DFT results

Q: What does PBEsol+D3(BJ) give for Cd6Hg2SeSTe6 (R3m) (remark: doubtful: it includes the strain energy of another functional's geometry)?
A: The energy relative to the composition-weighted average of Cd3HgSeTe3 and Cd3HgSTe3 in their R3m forms is 0.711 meV per atom.